Simulation summary

oxygen vacancy with incorporated hydrogen near the interface between amorphous SiO$_2$ and the amorphous InGaZnO$_4$ beneath it, 2.2 Å into the amorphous InGaZnO4 from interface 1 by TASK (remark: one site in one model; one charge is only metastable; the glass itself may hold the carrier; the passivant doesn't stay bonded at the defect; includes a wider rearrangement of the stack; its depth differs with its charge; the same calculation in HSE06 missed its lab check) → thermodynamic transition level ε(+3/+2) relative to the valence band maximum of amorphous InGaZnO$_4$ 2.76 eV
silicon, O$_{i}$–Zn$_{Si}$, in its lowest form at each charge by r2SCAN (remark: the pair may not be bound) → lowest eigenvalue of the elastic dipole tensor in charge state -2, with the Fermi level at the VBM (positive for lattice expansion) 2.5 eV, intermediate principal component of the defect elastic dipole in charge state -2, Fermi energy at the valence-band maximum, positive for a defect that expands the host 2.6 eV, largest principal value of the elastic dipole tensor in charge state -2 with the Fermi level at the VBM (positive for lattice expansion) 16.2 eV
rutile TiO$_2$ with 2 Ti replaced by Al and 1 oxygen vacancy in a supercell of 8 formula units, lowest arrangement found, (101) film strained 50% of the way to the lattice of IrO2, space group P1, the ideal rutile cell's axes, single domain at 0 K and fixed strain by r2SCAN+rVV10 with PBEsol's Born charges and ε∞ (remark: this method missed its lab check; undoped rutile TiO2 comes out much too soft) → lowest principal static k-value 28.2, middle principal value of the diagonalised static permittivity tensor 30.6, static relative permittivity ε$_r$ (maximum principal value) 68.9
gaseous GeCp2⁻, doublet, rearranged, anion of: bis(cyclopentadienyl)germanium by ωB97X-D3(BJ) → net atomic charge of germanium in the Hirshfeld scheme -0.06 e, Hirshfeld spin population on the Ge atom 0.77
isolated system of one neutral hydrogen atom and one neutral barium atom, lowest electronic state found, head-on collision, by centre-of-mass energy by scalar-relativistic MP2 (remark: not checked against measurements; less sure, as one determinant describes the pair poorly) → internuclear separation at closest approach for E = 1000 eV 0.2159 angstrom
amorphous SiO$_2$ film surface with an areal OH density of 4.1/nm², tetrakis(dimethylamido)hafnium adsorbed on a full inhibitor layer of trimethoxy(propyl)silane (bound by Si(nPr)(OMe)3 + H* → SiC5H13O2* + CH4O; 2.8 per nm²), 1.45 nm² cell, gas at 10 Pa by transition-state theory on ωB97M-V//r2SCAN+rVV10 (remark: not checked against measurements; one patch of a glass that a learned potential made; the slab has a lower form; with estimated vibrations) → log10(θ) at adsorption-desorption equilibrium for the intact molecule, 250 °C, reactions ignored -8.7
amorphous In-Zn-O with In:Zn = 1:1, O atom (bonded to 4 In; 3.19 Å from the defect) at interstitial H (charge -1; as a hydroxyl; nearest metals In at 2.6 Å, Zn at 2.6 Å, In at 2.6 Å, Zn at 2.7 Å and In at 2.9 Å) by r2SCAN (remark: not checked against measurements; a learned potential made the glass; it may ionize in a larger cell; metals trap two of the electrons, and in HSE06 such forms are almost never as stable as charge +1; without the cell's charged background, about 0.2 eV higher per unit of positive charge; with the core hole its sign may differ) → initial-state O 1s core-level binding energy shift relative to the O average in the defect-free film 0.13 eV, initial-state O 1s core-level binding energy shift relative to the same atom in the defect-free structure 0.03 eV
reaction Ti(CH3)* + H* → Ti* + CH4* on Al-terminated γ-TiAl(110) by rev-vdW-DF2 (remark: this method puts whole depositions too far uphill) → reaction energy at infinite separation of the adsorbed species 0.58 eV
Ni2Si (space group Pnma), C trapped at a vacancy of Ni, the lowest of the inequivalent Ni sites, C next to 3 Ni and 3 Si, including the vacancy's formation, C taken from diamond, removed Ni referred to the pure element by PBEsol on rescaled r2SCAN geometries (remark: not checked against measurements) → dissolution energy neglecting zero-point vibrations 3.65 eV
reaction chain-C6* → CCCC* + C2* on Si-terminated PtSi(011) (axes b < a < c), chain-C6: a chain of bare carbon atoms by r2SCAN+rVV10//rev-vdW-DF2 (remark: not checked against measurements) → reaction energy at infinite separation of the adsorbed species 0.77 eV
amorphous Al$_2$O$_3$ film surface with an areal OH density of 7.2/nm², MoCl5 adsorbed on a full inhibitor layer of butylsilane (bound by SiH3(nBu) + H* → SiC4H11* + H2; 2.7 per nm²), 1.11 nm² cell, gas at 10 Pa by transition-state theory on rev-vdW-DF2//r2SCAN+rVV10 (remark: not checked against measurements; one patch of a glass that a learned potential made; the slab has a lower form; with estimated vibrations) → log10(θ) at adsorption-desorption equilibrium for the intact molecule, 400 °C, reactions ignored -8.7
Ni(CH$_3$)Cl···Al(CH$_3$)$_2$Cl product complex formed by gas-phase ligand exchange between NiCl$_2$ and Al(CH$_3$)$_3$, triplet by ωB97M-V//ωB97X-D3(BJ) (remark: not checked against measurements) → ΔH(298 K) relative to separated reactants -161.2 kJ mol⁻¹